Simulation summary

- monoclinic Ga2O3, Zr_Ga–O_i, minimum-energy configuration at every charge state: DD-r2SCAN (remark: the pair may not be bound; the supercell may bias an open shell's anisotropy; not checked against measurements) min eig(Pij), elastic dipole tensor, q = +2, EF − E_VBM = 0 (positive for expansion) 16.3 eV, intermediate principal value of the elastic dipole tensor (positive = expansive) for charge state +2, Fermi level at the VBM 21.0 eV, highest principal component of the elastic dipole tensor, P_max (charge state +2, Fermi level at the valence band maximum, positive for expansion of the host) 23.6 eV
- a single V adatom on bare TiN(100): rev-vdW-DF2 (remark: the same calculation in r2SCAN+rVV10 missed its lab check on metal adatoms; the program warned about an electronic state) adsorption energy relative to the free atom (negative = bound) -2.771 eV
- wurtzite AlN in P63mc, Ca on Al's site next to Ca on Al's site, charge -1, spin 1/2, about Cs symmetry, nucleus: Ca with 5 N at 2.17 to 2.81 Å, part of the defect, 2.27 Å from the atom with the most spin: PBEsol on HSE06 geometries CQ(⁴³Ca) -3.50 MHz, local spin population from Voronoi analysis 0.012 electrons
- zinc blende ZnTe, Pb_Zn defect: DFT-HSE06 (remark: spin-orbit coupling matters here, and is left out; a charge may not be stable) (+2/+1) level relative to the valence band maximum 0.17 eV, (+2/+1) level's depth below the conduction band minimum 2.16 eV
- clean (0001) surface of β-Si3N4, C atom (bonded to 2 C and Co) of intact adsorbed dicobalt hexacarbonyl tert-butylacetylene, areal coverage of 0.67 per square nanometer: r2SCAN ΔSCF on r2SCAN+rVV10 geometries (remark: not checked against measurements; the surface is metastable, as it has a lower form; partly dissociated, with a bond stretched by over 18%; at best metastable, as a reacted form is lower; a bond of the surface opens) core-level C 1s binding-energy shift (relative to C bonded to 2 C and 2 Co in gaseous CCTBA) -1.93 eV, initial-state part of the C 1s shift (relative to C bonded to 2 C and 2 Co in gaseous CCTBA) -0.84 eV, final-state (screening) part of the C 1s shift (relative to C bonded to 2 C and 2 Co in gaseous CCTBA) -1.09 eV
- α-cristobalite SiO2(101) with 4.9 single silanols per nm², reaction O-H* + Fe(iPr-amd)2 → O-Fe(iPr-amd)* + HiPr-amd (first ligand exchange; iPr-amd = N,N'-diisopropylacetamidinato), 1.63 nm² cell: r2SCAN+rVV10 (remark: this method missed its lab check on barriers) activation energy from the adsorbed state 0.20 eV, ETS relative to separated reactants -1.10 eV, barrier for the back reaction of the adsorbed products 1.01 eV, overall barrier height, largest energy difference between any state and a later, higher one, counting desorption 1.52 eV
- surface reaction Al(CH3)3F* + ZrF3* → Al(CH3)2F* + Zr(CH3)F3* on an Al-terminated (110) slab of D0_23 ZrAl3: optB88-vdW//rev-vdW-DF2 (remark: the same calculation in rev-vdW-DF2 missed its lab check; the saddle is only one stage's, and another may be higher; DFT didn't follow the whole path) activation energy Ea (reference: reactants adsorbed separately) 0.35 eV
- Ag in Fm-3m, cubic, freestanding (111) thin film (t = 1.19 nm), thickness: 5 atomic layers, top-side adsorbate: ordered H at 6.9 atoms/nm², temperature: 300 K, transport direction: [1-21]: DFT-r2SCAN (remark: not checked against measurements; the adsorbed layer is unstable against desorbing as molecules) Sharvin conductance per unit width with EF shifted by -0.2 eV 10.7 G₀/nm, Sharvin conductance per unit width with EF shifted by -0.1 eV 9.80 G₀/nm, Sharvin conductance per unit width with EF shifted by +0.1 eV 9.95 G₀/nm, Sharvin conductance per unit width with EF shifted by +0.2 eV 10.1 G₀/nm
- Mo2C in Pbcn, orthorhombic, vacancy-mediated migration of Au, replacing molybdenum, paired with a molybdenum vacancy, with a < c < b: PBEsol on r2SCAN geometries (remark: not checked against measurements; activation energies built on it missed their lab check) migration barrier Em (∥ [001]) 3.01 eV, upper bound on the 3D migration barrier 3.08 eV, energy of the highest solute–vacancy exchange transition state above the lowest-energy solute–vacancy pair 2.76 eV
- gaseous GaMe2(PH3)⁻, singlet, in loosely held pieces, anion of: dimethyl(phosphine)gallium: ωB97X-D3(BJ) vibrational zero-point energy 2.524 eV
- Rh(acac)(cod) adsorbed on Rh(211) precovered with 4.5 Si per nm², 1.78 nm² cell, acac: acetylacetonate, cod: 1,5-cyclooctadiene: r2SCAN+rVV10//rev-vdW-DF2 (remark: the same calculation in rev-vdW-DF2 missed its lab check on clean surfaces; the slab's lower magnetic state isn't used) adsorption energy E_ads (negative = bound) -4.02 eV
- reaction Cu(acac)2(g) + Si2H6(g) → Cu(s) + 2 SiH3OC(CH3)(CHC(CH3)(O))(g), acac: acetylacetonate: rev-vdW-DF2 (remark: this method missed its lab check, putting depositions too far uphill) electronic reaction energy ΔEr -1.68 eV, ΔrG at 200 °C, pi = 1 bar for every gas -1.61 eV, ΔrG at 300 °C, pi = 1 bar for every gas -1.61 eV, ΔrG at 400 °C, pi = 1 bar for every gas -1.60 eV
- Si2CN4 in Aea2, orthorhombic, Co_C defect: r2SCAN with HSE06 band edges (remark: the carriers may be the host's own; a charge may not be stable; this method missed its lab check) lowest stable charge state -3 e
- Al_Si defect near the interface of Si3N4 with the polar faces of Al0.25Ga0.75N, 0.8 Å into the amorphous Si3N4 from interface 2, the N face, (000-1), of Al0.25Ga0.75N against Si3N4, at a site bonded to 4 N: DFT-HSE06 (remark: one site in one model; this method missed its lab check) vertical transition level relative to the valence band maximum of Al0.25Ga0.75N, q = 0 → -1 1.99 eV, lattice relaxation energy following the vertical 0 → -1 transition 0.96 eV, ΔQ between the relaxed geometries of charge states 0 and -1 1.7 amu^½ Å
- Zn-Ti co-doped wurtzite AlN with 16.7% Zn and 16.7% Ti on the cation sites, (0001) film, -2% biaxial strain, Al32Zn8Ti8N48 SQS cell, homogeneous polarization switching via the h-BN-like structure: r2SCAN+rVV10 (remark: this method missed its lab check; real films switch at far lower fields) intrinsic coercive field from max. dE/dP along the path, forward switching 38.6 MV/cm, Ec,int from the path's maximum slope, backward direction 37.2 MV/cm
- a-In–Ga–Zn–O with cation ratio In:Ga:Zn = 5:1:6, O atom (of a hydroxyl; neighbours In at 2.24 Å (which has 6 O), In at 2.25 Å (5 O), Zn at 2.27 Å (5 O); H at 0.970 Å; 0.97 Å from the defect) at interstitial H (charge +1; as a hydroxyl; nearest metals In at 2.6 Å, In at 2.6 Å, Zn at 2.7 Å, Zn at 2.7 Å and In at 3.0 Å): r2SCAN with half a core hole (remark: such values missed their lab check; a learned potential made the glass) oxygen K-edge absorption threshold shift ΔE relative to the same atom in the absence of the defect 2.33 eV, O K-edge XANES centroid shift (same atom, with defect minus without) 1.44 eV